DFT results

Task: estimate the rev-vdW-DF2//r2SCAN+rVV10 result for (cyclopentadienyl)tris(dimethylamido)hafnium adsorbed on a full inhibitor layer of benzaldehyde (bound by benzaldehyde → C7H5O* + ½ H2; 2.5 per nm²) on Ru(0001) (clean surface) (A = 1.57 nm² per cell) (remark: not checked against measurements).
Answer: molecular adsorption energy, E(surface + molecule) − E(surface) − E(molecule) -0.85 eV

Q: What does ωB97M-V//r2SCAN+rVV10 give for (1-ethyl-1,4-cyclohexadiene)(ethylbenzene)ruthenium adsorbed on a full inhibitor layer of bis(dimethylamino)dimethylsilane (bound by SiMe2(NMe2)2 + H* → SiC4H12N* + C2H7N; 0.7 per nm²) on methylated amorphous SiO2 (a model of SiOCH), with 2.8 Si-CH3 and 1.4 OH per nm² (1.45 nm² cell) (remark: not checked against measurements; one patch of a glass that a learned potential made; the slab may have a lower form)?
A: The molecular adsorption energy, E(surface + molecule) − E(surface) − E(molecule) is -0.83 eV.

Q: What does r2SCAN+rVV10 give for H2 adsorbed on amorphous MoO3 with 4.1 OH per nm² (a model of molybdenum's native oxide), carrying the product of Mo(CO)6 → Mo(CO)5* + CO (A = 1.46 nm² per cell) (remark: not checked against measurements; one patch of a glass that a learned potential made; the precursor's own reaction is doubtful)?
A: The molecular adsorption energy, E(surface + molecule) − E(surface) − E(molecule) is -0.12 eV.

Task: estimate the optB88-vdW//r2SCAN+rVV10 result for Mo(CO)6 adsorbed on a full inhibitor layer of ethanethiol (bound by EtSH + OH* → C2H5S* + H2O; 4.5 per nm²), less one molecule per cell, on a-Al2O3 slab with 7.2 surface OH per nm² (A = 1.11 nm² per cell) (remark: not checked against measurements; one patch of a glass that a learned potential made; the slab has a lower form).
Answer: molecular adsorption energy, E(surface + molecule) − E(surface) − E(molecule) -0.83 eV

Q: What does HSE06-D3(BJ)//r2SCAN+rVV10 give for BCl3 adsorbed on bare Si(100) in the p(2×2) buckled-dimer reconstruction (A = 1.18 nm² per cell) (remark: not checked against measurements)?
A: The molecular adsorption energy, E(surface + molecule) − E(surface) − E(molecule) is -1.16 eV.

Q: What does r2SCAN+rVV10 give for (1,3-cyclohexadiene)(p-cymene)ruthenium adsorbed on a full inhibitor layer of acetylacetone (enol) (bound by Hacac + NH2* → C5H7O2* + NH3; 3.4 per nm²) on amorphous Si3N4 with surface densities of 4.3 NH2 and 4.3 NH per nm² (A = 1.16 nm² per cell) (remark: not checked against measurements; one patch of a glass that a learned potential made; the slab has a lower form)?
A: The molecular adsorption energy, E(surface + molecule) − E(surface) − E(molecule) is -0.82 eV.

Task: estimate the r2SCAN+rVV10 result for Mo(CO)6 adsorbed on a full inhibitor layer of butylamine (bound by BuNH2 → C4H10N* + ½ H2; 5.9 per nm²), less one molecule per cell, on bare Mo(110) (1.54 nm² cell) (remark: not checked against measurements; it binds more strongly between the inhibitors; its electronic state is in doubt).
Answer: molecular adsorption energy, E(surface + molecule) − E(surface) − E(molecule) -0.53 eV

Task: estimate the r2SCAN+rVV10 result for (cyclopentadienyl)tris(dimethylamido)hafnium adsorbed on a full inhibitor layer of (dimethylamino)trimethylsilane (bound by SiMe3(NMe2) → SiC5H14N* + ½ H2; 2.0 per nm²), less one molecule per cell, on bare W(110) (1.48 nm² cell) (remark: not checked against measurements).
Answer: molecular adsorption energy, E(surface + molecule) − E(surface) − E(molecule) -2.19 eV

Q: What does rev-vdW-DF2//r2SCAN+rVV10 give for MoO2Cl2 adsorbed on a full inhibitor layer of aniline (bound by aniline → aniline*; 1.8 per nm²) on Pt(111) (clean surface) (A = 1.67 nm² per cell) (remark: not checked against measurements)?
A: The molecular adsorption energy, E(surface + molecule) − E(surface) − E(molecule) is -1.10 eV.

Task: estimate the optB88-vdW//r2SCAN+rVV10 result for (cyclopentadienyl)tris(dimethylamido)hafnium adsorbed on a full inhibitor layer of 3-hexyne (bound by hexyne + H* → C6H11*; 2.5 per nm²) on a-HfO2 slab with 6.7 surface OH per nm² (A = 1.19 nm² per cell) (remark: not checked against measurements; one patch of a glass that a learned potential made).
Answer: molecular adsorption energy, E(surface + molecule) − E(surface) − E(molecule) -1.02 eV

Q: What does HSE06-D3(BJ)//r2SCAN+rVV10 give for H2 adsorbed on amorphous TiO2 at 4.1 OH per nm² with surface O-MoCl4* formed via O-H* + MoCl5 → O-MoCl4* + HCl (A = 1.46 nm² per cell) (remark: not checked against measurements; one patch of a glass that a learned potential made)?
A: The molecular adsorption energy, E(surface + molecule) − E(surface) − E(molecule) is -0.12 eV.

Q: What does rev-vdW-DF2//r2SCAN+rVV10 give for (ethylcyclopentadienyl)(pyrrolyl)ruthenium adsorbed on Cu(111) (clean surface) (A = 0.88 nm² per cell) (remark: this method missed its lab check on desorption; a lower, reacted state exists; crowded by its periodic images)?
A: The molecular adsorption energy, E(surface + molecule) − E(surface) − E(molecule) is -1.30 eV.

Task: estimate the r2SCAN+rVV10 result for tetrakis(dimethylamido)hafnium adsorbed on a full inhibitor layer of aniline (bound by aniline + OH* → C6H6N* + H2O; 4.3 per nm²) on amorphous InGaZnO4 with 6.9 OH per nm² (1.16 nm² cell) (remark: not checked against measurements; one patch of a glass that a learned potential made; the slab has a lower form).
Answer: molecular adsorption energy, E(surface + molecule) − E(surface) − E(molecule) -0.85 eV

Task: estimate the rev-vdW-DF2//r2SCAN+rVV10 result for tetrakis(dimethylamido)hafnium adsorbed on a full inhibitor layer of bis(dimethylamino)dimethylsilane (bound by SiMe2(NMe2)2 + H* → SiC4H12N* + C2H7N; 2.3 per nm²), less one molecule per cell, on hydroxylated monoclinic ZrO2(-111), with 4.5 bridging OH per nm² (1.33 nm² cell) (remark: not checked against measurements).
Answer: molecular adsorption energy, E(surface + molecule) − E(surface) − E(molecule) -1.46 eV

Task: estimate the rev-vdW-DF2//r2SCAN+rVV10 result for RuO4 adsorbed on a full inhibitor layer of 1,2,4-triazole (bound by triazole → C2H2N3* + ½ H2; 5.6 per nm²), less one molecule per cell, on pristine (100) surface of TiN (A = 1.78 nm² per cell) (remark: not checked against measurements).
Answer: molecular adsorption energy, E(surface + molecule) − E(surface) − E(molecule) -4.32 eV